Relaxed structures from a DFT study of these cases:
- Sn on Ga's site with added H near the interface of amorphous Al2O3 on amorphous InGaZnO4
- Sn on Ga's site near the interface of amorphous Al2O3 on amorphous InGaZnO4

They can include metastable forms and reference structures, such as a clean host or a free molecule. Learned potentials proposed many of the starting structures, and made any amorphous part.

A periodic cell (Al52Ga19HIn20O158SnZn20, charge +2), relaxed in r2SCAN:
271
Lattice="11 0 0 0 11 0 0 0 25.6374" pbc="T T T"
Ga 8.306 3.766 0.11
O 7.578 9.382 0.166
O 0.302 9.867 0.217
In 2.569 3.927 0.427
Zn 6.821 0.05 0.624
Zn 3.542 0.342 0.619
O 5.721 7.162 0.686
In 9.41 9.021 1.003
O 5.849 3.259 1.082
O 8.997 5.172 1.118
Ga 5.691 5.297 1.067
In 3.57 7.452 1.076
O 1.377 7.633 1.111
In 10.943 6.075 1.154
O 3.835 5.325 1.274
H 8.833 1.701 1.427
O 9.066 2.629 1.588
O 3.301 9.694 1.607
O 0.369 0.931 1.715
Zn 0.046 2.839 1.659
O 3.337 2.056 1.781
Zn 1.427 9.517 1.838
O 0.999 4.392 2.146
O 5.678 0.054 2.276
O 8.766 10.608 2.335
Sn 5.437 2.005 2.471
O 9.594 7.466 2.503
O 6.356 5.464 2.88
Zn 8.404 5.738 2.954
Ga 10.36 0.19 3.068
O 4.261 7.579 3.113
O 7.128 1.895 3.529
O 0.352 9.628 3.471
In 4.172 9.737 3.538
Ga 2.687 1.922 3.556
Zn 8.768 2.791 3.673
O 1.009 6.626 3.666
Ga 1.301 4.795 3.979
Ga 10.676 7.873 3.954
O 4.454 2.615 4.082
Zn 4.987 4.67 4.107
In 7.338 10.828 4.089
O 2.787 0.234 4.157
O 9.336 4.49 4.215
Zn 2.832 7.01 4.298
In 6.026 7.259 4.309
O 10.016 1.363 4.412
O 1.428 2.918 4.363
O 5.978 9.32 4.461
O 3.158 5.078 4.603
O 7.91 6.795 5.016
O 2.9 8.737 5.135
Zn 1.5 10.051 5.088
O 8.71 10.005 5.446
O 6.203 4.082 5.538
Ga 5.545 2.366 5.699
O 10.631 8.106 5.743
Zn 0.033 3.034 5.807
O 6.5 0.85 5.859
O 0.823 4.93 5.909
In 8.308 4.862 6.009
O 5.004 6.758 6.124
In 9.679 0.558 6.41
In 2.709 4.102 6.526
In 8.636 8.179 6.586
O 3.962 2.311 6.687
O 9.36 2.699 6.716
O 0.777 10.766 6.746
Zn 0.275 6.561 6.785
In 3.867 8.28 6.953
Zn 2.563 0.933 7.219
O 1.328 2.598 7.302
O 4.093 10.393 7.3
O 9.403 6.267 7.383
Zn 5.65 5.443 7.46
O 1.713 7.708 7.628
In 6.335 10.798 7.635
O 7.011 8.786 7.781
O 7.372 4.481 7.851
Ga 0.783 9.321 7.952
O 8.431 0.427 8.104
O 4.008 4.515 8.076
In 8.058 2.568 8.485
O 6.042 1.876 8.575
Ga 4.37 2.714 8.633
O 10.087 9.045 8.647
Zn 8.531 5.536 9.049
In 0.317 3.076 9.096
O 4.179 8.331 9.054
O 3.287 1.164 9.163
Ga 3.865 10.225 9.211
O 5.917 6.15 9.322
O 1.938 9.77 9.375
O 10.969 1.09 9.582
O 9.428 3.787 9.598
Zn 2.264 7.613 9.601
In 6.308 8.177 9.691
O 5.701 10.401 9.761
In 9.348 10.909 9.963
O 1.855 3.943 10.075
Zn 1.647 0.464 10.247
O 8.332 7.078 10.241
Ga 10.002 7.904 10.182
O 4.605 3.418 10.429
Ga 4.724 5.295 10.411
O 0.509 6.922 10.383
Zn 6.11 1.243 10.533
O 8.053 1.496 10.544
O 3.225 6.429 10.795
Ga 2.974 2.999 11.299
O 9.784 9.39 11.32
In 1.312 5.387 11.643
O 2.192 1.424 11.765
In 9.133 2.808 11.758
O 3.384 9.391 11.832
O 5.908 8.525 11.948
Zn 7.554 6.297 11.996
Ga 4.249 7.544 11.994
O 10.94 3.715 12.119
O 5.466 5.961 12.06
O 5.221 1.242 12.219
O 8.14 4.544 12.397
Zn 4.983 10.354 12.441
O 2.897 4.259 12.594
O 10.137 1.113 12.793
Ga 0.953 1.291 13.109
Ga 9.817 8.95 13.128
O 8.317 7.768 13.211
Ga 2.288 9.124 13.33
O 0.561 8.259 13.414
Zn 4.397 4.943 13.489
O 3.268 7.365 13.51
Ga 5.95 2.05 13.671
O 7.813 2.199 13.741
O 0.619 5.591 13.672
Ga 6.713 8.461 13.774
Al 10.991 3.991 13.883
O 1.52 10.757 13.923
O 5.901 3.846 14.015
Al 7.761 4.088 14.065
O 6.259 10.216 14.054
O 1 2.629 14.336
O 9.51 9.934 14.623
Al 0.663 6.98 14.668
In 9.309 1.057 14.806
O 9.476 3.859 14.827
O 7.479 5.608 15.035
O 3.147 9.263 15.091
O 5.755 7.644 15.219
Al 3.673 7.54 15.331
O 5.328 1.471 15.353
O 4.16 5.73 15.363
O 10.227 7.242 15.629
Al 1.974 10.455 15.657
Al 6.184 10.95 15.662
O 3.084 3.429 15.829
O 2.002 6.793 15.752
Al 5.855 5.726 15.852
Al 1.412 2.553 16.097
Al 2.499 5.078 16.114
Al 8.661 6.502 16.058
Al 9.857 8.982 16.11
O 7.825 0.309 16.22
O 2.26 1.026 16.289
O 10.544 1.882 16.427
Al 4.612 2.784 16.395
O 0.713 4.281 16.375
O 8.204 8.257 16.364
O 0.508 9.668 16.368
Al 9.857 3.587 16.668
O 5.764 4.12 16.771
O 5.549 9.782 16.802
Al 6.533 8.251 16.937
O 8.084 2.797 17.212
O 8.926 5.141 17.193
O 3.988 7.702 17.295
O 6.657 6.428 17.373
Al 7.3 4.303 17.618
O 2.75 10.191 17.694
Al 7.913 1.152 17.77
O 4.312 1.94 17.903
O 2.617 5.239 17.879
Al 4.215 9.343 17.855
Al 2.654 1.066 18.133
O 1.548 2.545 18.099
Al 1.011 9.588 18.077
Al 2.774 6.904 18.339
O 10.293 3.487 18.514
Al 1.142 4.331 18.476
O 10.185 9.08 18.5
O 1.401 7.961 18.572
O 6.499 0.547 18.662
Al 10.898 1.791 18.684
O 6.767 8.53 18.724
O 9.333 0.802 18.75
O 0.113 5.755 18.831
O 0.866 0.186 18.855
Al 7.224 6.808 19.136
Al 9.472 5.04 19.204
Al 10.709 7.43 19.246
O 7.466 4.748 19.321
O 8.955 6.833 19.344
Al 5.119 1.521 19.443
O 4.584 9.374 19.648
Al 9.498 10.28 19.628
Al 6.409 9.997 19.791
O 3.388 0.883 19.877
O 3.491 6.776 19.955
O 1.861 4.271 20.282
O 5.966 2.843 20.4
O 5.983 6.426 20.364
O 0.434 1.887 20.484
O 8.019 10.169 20.513
Al 0.961 0.178 20.733
Al 6.168 4.655 20.738
Al 4.866 7.787 20.748
O 5.63 0.385 20.921
O 9.794 4.678 20.929
O 2.078 9.76 20.853
Al 3.757 10.467 20.943
Al 2.953 5.472 21.007
O 0.134 7.46 20.973
O 10.449 10.32 21.078
Al 1.311 3.03 21.411
O 6.204 8.812 21.512
O 4.387 4.588 21.625
Al 6.595 1.744 21.716
Al 1.683 8.146 21.742
Al 0.087 5.764 21.78
O 3.628 8.266 22.008
O 1.859 6.275 22.14
Al 7.641 9.592 22.126
O 8.255 2.303 22.218
O 7.2 4.818 22.26
O 2.692 2.428 22.439
Al 8.894 4.151 22.369
O 0.993 0.41 22.569
O 0.489 3.974 22.62
O 3.884 10.937 22.755
Al 4.129 3.348 22.856
Al 10.629 10.17 22.859
O 9.085 9.034 22.986
O 7.128 0.1 23.104
O 5.613 2.37 23.087
O 9.825 5.928 23.057
Al 2.471 0.851 23.285
O 0.777 8.793 23.266
Al 6.588 5.739 23.638
O 5.06 6.481 23.648
Al 4.141 7.928 23.628
Al 9.302 7.42 23.737
Al 5.388 10.831 23.687
Al 8.505 1.401 23.753
O 9.962 0.452 24.186
O 9.327 3.583 24.155
O 7.606 7.107 24.17
Al 0.098 3.913 24.293
O 5.362 9.14 24.258
O 4.04 3.42 24.639
O 2.842 8.036 24.78
Al 5.728 2.652 24.942
O 2.16 0.562 24.965
O 6.678 4.581 25.023
Al 1.05 8.328 24.991
Al 6.538 8.138 25.142
O 5.213 0.795 25.214
O 7.52 1.944 25.168
O 0.996 5.122 25.194
O 10.265 7.607 25.227
O 0.578 2.557 25.352
Al 0.428 0.7 25.456

A periodic cell (Al52Ga19HIn20O158SnZn20, charge +2), relaxed in r2SCAN:
271
Lattice="11 0 0 0 11 0 0 0 25.6374" pbc="T T T"
O 7.621 9.459 0.234
Ga 8.309 3.677 0.294
O 0.325 9.916 0.268
Zn 6.824 0.181 0.403
In 2.602 3.928 0.463
Zn 3.627 0.345 0.608
O 5.757 7.204 0.685
In 9.476 9.053 0.987
O 5.97 3.265 1.089
Ga 5.748 5.332 1.059
In 10.99 6.097 1.14
In 3.609 7.47 1.074
O 1.405 7.667 1.107
O 9.056 5.186 1.152
O 3.887 5.346 1.295
O 9.058 2.48 1.587
Zn 10.937 2.891 1.648
O 3.344 9.677 1.583
O 3.411 2.107 1.718
O 0.574 0.998 1.804
Zn 1.482 9.536 1.87
O 5.641 0.11 2.04
H 8.785 0.615 1.953
O 1.005 4.403 2.136
O 8.969 10.758 2.426
Sn 5.516 2.007 2.467
O 9.648 7.552 2.506
O 6.412 5.508 2.877
Zn 8.454 5.762 2.959
O 4.369 7.626 3.117
Ga 10.628 0.343 3.228
Ga 2.748 1.916 3.459
Zn 8.775 2.803 3.506
O 0.428 9.666 3.525
In 4.349 9.788 3.453
O 7.105 1.857 3.686
O 1.087 6.647 3.663
Ga 1.329 4.79 3.962
Ga 10.751 7.883 3.968
O 2.909 0.233 4.089
O 4.504 2.637 4.051
Zn 5.012 4.724 4.079
O 9.283 4.464 4.242
O 1.512 2.891 4.303
Zn 2.919 7.041 4.301
In 6.134 7.345 4.301
O 6.206 9.439 4.332
O 9.989 1.449 4.497
In 7.595 10.965 4.504
O 3.178 5.097 4.59
O 8.01 6.891 5.015
O 3.082 8.755 5.149
Zn 1.677 10.04 5.074
O 6.206 4.13 5.528
Ga 5.621 2.383 5.66
Zn 0.015 2.8 5.673
O 0.778 4.802 5.848
O 10.715 8.038 5.755
O 8.938 10.119 5.805
In 8.277 4.962 5.979
O 6.624 0.945 6.107
O 5.12 6.75 6.089
In 2.705 3.991 6.423
O 4.038 2.258 6.642
Zn 0.31 6.441 6.733
In 8.752 8.193 6.717
O 0.98 10.638 6.774
In 3.996 8.23 6.983
In 9.937 0.387 7.146
O 9.664 2.512 7.131
Zn 2.699 0.827 7.168
O 1.413 2.462 7.177
Zn 5.639 5.359 7.427
O 9.434 6.213 7.391
O 4.186 10.325 7.392
O 1.84 7.528 7.58
O 7.411 4.427 7.808
O 6.983 8.749 7.785
In 6.349 10.797 7.831
Ga 0.907 9.12 7.873
O 3.96 4.478 8.011
O 10.164 8.895 8.447
O 8.337 0.341 8.52
In 8.001 2.55 8.575
Ga 4.309 2.687 8.591
O 5.985 1.887 8.666
In 0.201 3.043 8.815
Zn 8.52 5.519 9.047
O 3.267 1.115 9.128
O 4.214 8.243 9.099
O 10.856 0.963 9.272
O 5.921 6.054 9.308
Ga 3.847 10.127 9.319
O 1.94 9.664 9.363
Zn 2.256 7.482 9.573
O 9.425 3.829 9.664
In 6.324 8.107 9.687
O 5.645 10.383 9.924
Zn 1.559 0.464 10.012
O 1.645 3.897 10.006
Ga 9.984 7.945 10.081
O 8.311 7.095 10.208
O 4.473 3.385 10.406
Ga 4.689 5.248 10.392
O 0.457 6.912 10.351
In 9.301 0.216 10.508
Zn 5.958 1.372 10.592
O 7.881 1.766 10.694
O 3.176 6.344 10.801
Ga 2.805 2.995 11.21
O 9.753 9.36 11.284
O 2.058 1.379 11.59
In 1.175 5.341 11.621
In 9.122 3.059 11.741
O 3.42 9.35 11.766
O 5.405 5.898 12.049
Zn 7.492 6.388 11.997
Ga 4.226 7.486 11.977
O 5.927 8.428 11.983
O 5.138 1.221 12.288
O 10.962 3.658 12.291
Zn 5.05 10.306 12.345
O 10.056 1.011 12.428
O 8.102 4.677 12.466
O 2.775 4.184 12.585
Ga 0.848 1.241 12.937
Ga 9.812 8.944 13.102
O 8.315 7.791 13.248
Ga 2.296 9.129 13.261
Zn 4.321 4.848 13.45
O 0.551 8.288 13.386
O 3.232 7.379 13.488
O 0.527 5.636 13.63
Ga 5.947 2.023 13.688
O 7.816 2.209 13.734
Ga 6.701 8.463 13.812
O 1.501 10.758 13.816
O 5.87 3.825 14.018
Al 0.039 4.009 14.095
Al 7.715 4.11 14.091
O 6.273 10.223 14.056
O 0.742 2.366 14.345
Al 0.636 7.012 14.634
O 9.523 10.018 14.563
In 9.311 1.129 14.802
O 9.396 3.826 14.861
O 7.438 5.627 15.055
O 3.105 9.275 15.06
O 5.715 7.642 15.229
O 4.112 5.722 15.316
Al 3.626 7.546 15.305
O 5.337 1.474 15.382
O 10.2 7.298 15.6
Al 1.921 10.478 15.561
O 1.964 6.799 15.726
Al 6.192 10.954 15.671
O 3.051 3.405 15.755
Al 5.801 5.752 15.841
O 0.671 4.268 15.979
Al 2.448 5.064 16.042
Al 8.641 6.54 16.034
Al 1.379 2.521 16.055
Al 9.823 9.04 16.059
O 7.837 0.344 16.22
O 2.232 1.011 16.271
O 8.168 8.301 16.32
O 0.475 9.712 16.334
Al 4.588 2.798 16.379
O 10.497 1.898 16.525
Al 9.774 3.6 16.678
O 5.719 4.152 16.771
O 5.529 9.781 16.791
Al 6.51 8.258 16.937
O 8.048 2.858 17.24
O 8.925 5.195 17.188
O 3.946 7.697 17.266
O 6.642 6.434 17.377
Al 7.258 4.382 17.616
O 2.739 10.211 17.713
Al 7.889 1.195 17.772
O 2.509 5.225 17.816
Al 4.183 9.339 17.834
O 4.282 1.98 17.899
O 1.534 2.612 18.023
Al 0.998 9.626 18.043
Al 2.633 1.086 18.112
Al 2.717 6.897 18.297
O 10.324 3.561 18.482
O 1.373 7.991 18.536
O 10.18 9.135 18.506
O 6.471 0.572 18.628
Al 10.871 1.82 18.607
Al 1.158 4.329 18.635
O 6.748 8.543 18.713
O 0.852 0.236 18.811
O 9.302 0.861 18.767
O 0.136 5.79 18.876
Al 7.215 6.833 19.148
Al 9.466 5.098 19.186
Al 10.705 7.484 19.249
O 7.475 4.797 19.324
O 8.954 6.883 19.321
Al 5.111 1.567 19.44
O 4.558 9.383 19.626
Al 9.487 10.334 19.628
Al 6.383 10.021 19.77
O 3.333 0.944 19.867
O 3.459 6.772 19.909
O 1.889 4.263 20.33
O 0.446 1.944 20.424
O 6.006 2.852 20.41
O 5.964 6.44 20.358
O 7.999 10.192 20.485
Al 0.97 0.229 20.692
Al 4.845 7.804 20.721
Al 6.177 4.669 20.762
O 2.072 9.786 20.835
O 5.578 0.408 20.868
O 9.795 4.743 20.909
Al 3.745 10.522 20.892
Al 2.958 5.508 21.025
O 0.115 7.518 20.987
O 10.446 10.391 21.07
Al 1.303 3.016 21.453
O 6.187 8.83 21.483
O 4.392 4.626 21.616
Al 1.681 8.192 21.748
Al 6.632 1.713 21.758
Al 0.066 5.812 21.771
O 3.614 8.22 22.006
O 1.823 6.287 22.134
Al 7.622 9.632 22.107
O 8.308 2.362 22.219
O 7.229 4.873 22.272
Al 8.921 4.208 22.36
O 1.005 0.498 22.524
O 2.702 2.482 22.488
O 0.413 3.954 22.623
O 3.854 10.932 22.704
Al 4.149 3.41 22.872
Al 10.636 10.253 22.853
O 7.03 0.128 22.982
O 9.084 9.095 22.982
O 5.643 2.471 23.056
O 9.807 5.937 23.072
Al 2.485 0.874 23.283
O 0.795 8.875 23.272
Al 4.171 7.912 23.624
Al 5.361 10.816 23.61
Al 6.633 5.771 23.678
O 5.08 6.462 23.659
Al 9.315 7.47 23.724
Al 8.742 1.712 23.825
O 10.038 0.533 24.215
O 9.349 3.512 24.225
O 7.627 7.174 24.189
Al 0.129 3.919 24.321
O 5.384 9.149 24.254
O 4.084 3.49 24.656
O 2.865 8.04 24.768
Al 5.752 2.686 24.902
O 2.199 0.547 24.961
Al 1.088 8.376 24.989
O 5.177 0.843 25.079
O 7.506 1.933 25.114
O 6.757 4.622 25.062
O 1.034 5.143 25.183
O 10.306 7.648 25.201
Al 6.582 8.211 25.179
O 0.65 2.584 25.385
Al 0.507 0.743 25.519

A periodic cell (Al52Ga19HIn20O158SnZn20), relaxed in r2SCAN:
271
Lattice="11 0 0 0 11 0 0 0 25.6374" pbc="T T T"
O 7.689 9.336 0.115
Ga 8.277 3.78 0.223
O 0.271 9.883 0.235
In 2.576 3.934 0.532
O 5.701 7.134 0.632
Zn 3.539 0.54 0.664
O 8.956 5.345 0.959
Ga 5.683 5.243 1.102
In 10.968 6.1 1.132
In 3.598 7.507 1.1
O 1.407 7.683 1.115
O 5.835 3.133 1.159
In 9.422 9.009 1.163
O 3.837 5.37 1.346
H 8.161 1.46 1.625
O 2.935 2.168 1.649
O 9.014 2.745 1.602
O 3.405 9.793 1.587
O 7.498 0.707 1.694
O 0.257 0.92 1.72
Zn 10.954 2.846 1.674
Zn 1.523 9.589 1.796
O 0.882 4.443 2.189
Sn 5.696 1.526 2.403
O 9.743 7.367 2.533
Zn 8.466 5.708 2.849
O 6.425 5.555 2.86
O 9.078 10.056 2.973
O 4.355 7.719 3.112
Ga 10.498 0.178 3.212
Ga 2.874 2.006 3.482
O 0.624 9.638 3.52
In 4.289 9.899 3.547
Zn 8.751 2.802 3.559
O 1.166 6.686 3.745
O 7.066 1.931 3.918
O 4.588 2.692 3.902
Zn 5.038 4.634 3.97
Ga 1.336 4.833 3.986
Ga 10.813 7.927 3.956
O 9.26 4.512 4.216
O 2.897 0.355 4.258
Zn 2.983 7.069 4.349
In 6.128 7.385 4.265
O 6.205 9.49 4.252
O 10.012 1.445 4.429
O 1.596 2.953 4.353
In 7.72 10.913 4.482
O 3.224 5.126 4.577
O 7.969 6.969 5.086
Zn 1.672 10.075 5.109
O 3.113 8.805 5.199
Ga 5.762 2.349 5.472
O 6.202 4.18 5.543
Zn 0.076 2.717 5.636
O 10.741 8.075 5.76
O 0.799 4.794 5.888
In 8.256 5.026 5.939
O 8.934 10.149 5.977
O 6.695 0.907 6.146
O 5.137 6.792 6.087
In 2.769 3.943 6.331
O 4.157 2.253 6.569
Zn 0.337 6.453 6.689
In 8.771 8.201 6.724
O 1.016 10.645 6.835
In 4.023 8.232 7.009
Zn 2.808 0.826 7.065
O 9.74 2.475 7.146
O 1.489 2.429 7.162
In 9.982 0.357 7.261
Zn 5.644 5.308 7.334
O 9.46 6.238 7.389
O 4.244 10.324 7.413
O 1.869 7.525 7.606
O 7.459 4.422 7.793
O 7.016 8.763 7.843
In 6.404 10.803 7.847
Ga 0.938 9.108 7.88
O 3.966 4.462 7.995
In 8.037 2.552 8.547
Ga 4.357 2.673 8.509
O 10.202 8.911 8.494
O 8.361 0.352 8.624
O 6.029 1.89 8.692
In 0.249 3.057 8.754
Zn 8.548 5.53 9.011
O 3.298 1.129 9.102
O 4.236 8.256 9.136
O 10.866 0.998 9.344
O 5.93 6.041 9.255
Ga 3.877 10.153 9.31
O 1.975 9.666 9.382
O 9.469 3.846 9.64
Zn 2.267 7.51 9.595
In 6.336 8.078 9.682
Zn 1.595 0.485 9.969
O 1.646 3.902 10.01
O 5.638 10.409 10.001
Ga 9.996 7.958 10.105
O 8.333 7.078 10.226
Ga 4.688 5.237 10.319
O 4.494 3.372 10.378
O 0.475 6.94 10.412
In 9.304 0.245 10.578
Zn 5.957 1.461 10.605
O 7.895 1.815 10.745
O 3.184 6.328 10.79
Ga 2.829 2.987 11.172
O 9.742 9.366 11.328
O 2.074 1.377 11.582
In 1.208 5.339 11.623
In 9.161 3.126 11.688
O 3.439 9.318 11.787
O 5.412 5.877 12.005
Zn 7.485 6.38 11.983
Ga 4.235 7.466 11.966
O 5.951 8.395 11.989
Zn 5.112 10.298 12.223
O 5.143 1.222 12.3
O 10.983 3.667 12.303
O 10.065 1.019 12.513
O 8.109 4.679 12.484
O 2.795 4.16 12.569
Ga 0.882 1.246 12.943
Ga 9.818 8.918 13.132
O 8.324 7.759 13.278
Ga 2.318 9.117 13.267
Zn 4.338 4.842 13.412
O 0.565 8.282 13.416
O 3.251 7.349 13.492
Ga 5.94 2.014 13.704
O 0.57 5.626 13.653
O 7.8 2.202 13.792
Ga 6.705 8.45 13.81
O 1.522 10.753 13.82
O 5.868 3.822 14.025
O 6.296 10.211 14.045
Al 0.059 4.004 14.102
Al 7.724 4.085 14.095
O 0.803 2.386 14.342
O 9.522 9.98 14.6
Al 0.65 7.005 14.656
In 9.31 1.091 14.778
O 9.415 3.834 14.861
O 7.439 5.598 15.066
O 3.111 9.253 15.069
O 5.716 7.619 15.227
O 4.115 5.699 15.317
Al 3.641 7.525 15.303
O 5.331 1.45 15.394
O 10.214 7.276 15.629
Al 1.929 10.462 15.562
O 1.979 6.789 15.745
Al 6.197 10.929 15.659
O 3.056 3.387 15.772
Al 5.801 5.716 15.837
O 0.679 4.258 16.006
Al 2.46 5.049 16.044
Al 8.648 6.515 16.029
Al 1.386 2.508 16.06
Al 9.826 9.017 16.11
O 7.835 0.317 16.225
O 2.233 0.994 16.28
O 8.166 8.264 16.332
O 0.489 9.696 16.335
Al 4.586 2.77 16.391
O 10.496 1.88 16.501
Al 9.769 3.576 16.671
O 5.714 4.123 16.778
O 5.53 9.759 16.782
Al 6.503 8.228 16.936
O 8.042 2.834 17.239
O 8.913 5.17 17.19
O 3.955 7.683 17.272
O 6.621 6.405 17.382
Al 7.251 4.357 17.621
O 2.742 10.194 17.715
Al 7.875 1.171 17.772
O 2.52 5.212 17.819
Al 4.189 9.327 17.835
O 4.274 1.956 17.91
O 1.526 2.594 18.026
Al 1.004 9.618 18.042
Al 2.627 1.066 18.123
Al 2.714 6.888 18.291
O 10.312 3.536 18.476
O 1.363 7.977 18.517
O 10.155 9.12 18.464
O 6.46 0.546 18.636
Al 10.863 1.802 18.612
Al 1.147 4.322 18.609
O 6.741 8.522 18.71
O 0.847 0.225 18.807
O 9.295 0.834 18.757
O 0.114 5.777 18.818
Al 7.196 6.807 19.149
Al 9.456 5.08 19.174
Al 10.694 7.463 19.222
O 7.465 4.771 19.328
O 8.939 6.866 19.311
Al 5.097 1.535 19.453
O 4.544 9.365 19.622
Al 9.456 10.304 19.621
Al 6.366 9.989 19.788
O 3.323 0.918 19.873
O 3.438 6.764 19.911
O 1.864 4.27 20.306
O 5.927 6.404 20.335
O 0.43 1.934 20.424
O 5.973 2.825 20.41
O 7.979 10.187 20.505
Al 0.946 0.214 20.696
Al 4.824 7.781 20.724
Al 6.131 4.635 20.76
O 2.049 9.778 20.819
O 5.555 0.377 20.878
O 9.804 4.739 20.894
O 0.123 7.5 20.946
Al 3.728 10.494 20.915
Al 2.939 5.497 21.027
O 10.431 10.353 21.046
Al 1.291 3.024 21.438
O 6.182 8.788 21.444
O 4.351 4.577 21.602
Al 1.66 8.195 21.746
Al 6.586 1.696 21.791
Al 0.069 5.82 21.778
O 3.6 8.256 21.993
O 8.275 2.362 22.142
O 1.827 6.307 22.133
Al 7.577 9.605 22.126
Al 8.882 4.286 22.336
O 7.174 4.861 22.264
O 0.959 0.474 22.516
O 2.666 2.453 22.47
O 0.474 4.016 22.61
O 3.806 10.925 22.727
Al 10.586 10.224 22.844
Al 4.105 3.382 22.895
O 6.941 0.063 23.026
O 9.772 5.983 23.018
O 9.049 9.069 22.969
O 5.584 2.436 23.074
Al 2.425 0.864 23.296
O 0.76 8.859 23.254
O 4.985 6.41 23.565
Al 4.116 7.882 23.622
Al 8.821 1.85 23.742
Al 6.536 5.731 23.676
Al 5.276 10.779 23.682
Al 9.259 7.465 23.77
O 9.356 3.615 24.102
O 7.556 7.113 24.133
O 9.959 0.531 24.15
O 5.35 9.088 24.24
Al 0.145 3.926 24.305
O 4.022 3.461 24.667
O 2.821 8.042 24.763
O 7.539 2.087 24.941
O 2.126 0.539 24.963
Al 5.712 2.68 24.97
Al 1.034 8.373 24.998
O 6.632 4.586 25.069
O 5.219 0.797 25.157
O 1.043 5.121 25.2
O 10.278 7.635 25.216
Al 6.556 8.152 25.171
O 0.496 2.545 25.335
Zn 7.219 0.18 25.538
Al 0.405 0.715 25.51
